PBEsol gives FePSe (No. 14) an average volume per atom of 14.1 Å3/atom.

LDA predicts that Np2Pt2Tl (No. 127) (remark: not the ground state) has an average volume per atom of 21.0 Å3/atom.